[r²SCAN] Mg3SeS2 (space group C2/c): V/N = 18 Å3/atom